First-principles data

1. RbAuO2 (space group C2/m): DFT-PBEsol mean electron mass 0.86 electron masses
2. ordered Ga₀.₂Sc₀.₄In₀.₄N (space group C2/m): DFT-PBEsol (remark: doubtful) mean electron mass 0.18 electron masses
3. HfTi₂PtS₈ (space group C2/m): DFT-HSE06 (remark: doubtful) mean electron mass 0.44 electron masses
4. ordered In₀.₅Ga₀.₅P₀.₂₅Sb₀.₂₅As₀.₅ (space group Pm): DFT-r2SCAN (remark: doubtful: the gap is so narrow that the bands may be inverted) mean electron mass 0.03 electron masses
5. Ga₂BAlN₃P (space group Pm): DFT-PBEsol mean electron mass 0.24 electron masses
6. Ba₂La₂O₂S₃ (space group C2/m): r2SCAN+D3(BJ)-ATM mean electron mass 0.77 electron masses
7. gallium orthoniobate (GaNbO₄) (space group I-4): r2SCAN+rVV10 mean electron mass 0.80 electron masses
8. Ba₂CaCl₆ (space group P-62m): TASK mean electron mass 0.62 electron masses
9. ordered Al₀.₅Ga₀.₅P₀.₅As₀.₂₅Sb₀.₂₅ (space group Pmm2): MN15-L mean electron mass 0.29 electron masses
10. PdSnF₆ (space group R-3m): MS0 mean electron mass 0.59 electron masses
11. TiSi3C4 (space group P3m1): MS-B86bl mean electron mass 1.01 electron masses
12. FrAu₂CuSe₂ (space group C2/m): TASK (remark: doubtful) mean electron mass 0.38 electron masses